{"compound": "Ag4IrPt7Zr4", "space_group": "C2", "system": "two widely spaced dopants", "method": "PBEsol", "remark": "doubtful", "defect–defect interaction energy (negative if attractive) [eV]": 0.031}
{"compound": "In7Se8V", "space_group": "Pm", "system": "middle dopant–dopant configuration", "method": "r²SCAN0", "remark": "doubtful: it includes the strain energy of another functional's geometry", "defect–defect interaction energy (negative if attractive) [eV]": 0.044}
{"compound": "CHf2N7Nb2Zr4", "space_group": "C2/m", "system": "middle dopant–dopant configuration", "method": "HISS", "remark": "doubtful: it includes the strain energy of another functional's geometry", "defect–defect interaction energy (negative if attractive) [eV]": 0.113}
{"compound": "Mg5CrSi6O18", "space_group": "P-1", "system": "middle pair", "method": "HSEsol", "remark": "doubtful: it includes the strain energy of another functional's geometry", "defect–defect interaction energy (negative if attractive) [eV]": -0.046}
{"compound": "CdS10Te6Zn15", "space_group": "P3m1", "system": "two widely spaced dopants", "method": "Stillinger-Weber (force field)", "defect–defect interaction energy (negative if attractive) [eV]": -0.011}
{"compound": "BeC16Mg7", "space_group": "Immm", "system": "middle dopant–dopant configuration", "method": "mBEEF", "remark": "doubtful: it includes the strain energy of another functional's geometry", "defect–defect interaction energy (negative if attractive) [eV]": -0.281}
{"compound": "B7Nb6Pt", "space_group": "P1", "system": "two dopants in close proximity", "method": "PET-OMAD-S (machine-learned potential)", "defect–defect interaction energy (negative if attractive) [eV]": -0.203}
{"compound": "Sr9LaPd4In2", "space_group": "P1", "system": "close pair", "method": "PBEsol", "remark": "doubtful: the reference from which the result counts may be unsound", "defect–defect interaction energy (negative if attractive) [eV]": 0.049}
{"compound": "Ca3I16Mn6S2", "space_group": "P1", "system": "two widely spaced dopants", "method": "BEEF-vdW", "remark": "doubtful: it includes the strain energy of another functional's geometry", "defect–defect interaction energy (negative if attractive) [eV]": -0.168}
{"compound": "Sn3InGe11C3", "space_group": "P1", "system": "middle pair", "method": "r²SCAN", "remark": "doubtful: the cells may differ in a second way, such as a distortion that only some of them made, so their differences needn't come from the stated change", "defect–defect interaction energy (negative if attractive) [eV]": -1.016}
{"compound": "Br2Hf15Te10", "space_group": "Cm", "system": "two widely spaced dopants", "method": "PET-OMat-S (machine-learned potential)", "defect–defect interaction energy (negative if attractive) [eV]": -0.045}
{"compound": "PSn3Te5Y9", "space_group": "C2", "system": "two dopants in close proximity", "method": "HSE06", "remark": "doubtful: it includes the strain energy of another functional's geometry", "defect–defect interaction energy (negative if attractive) [eV]": 0.035}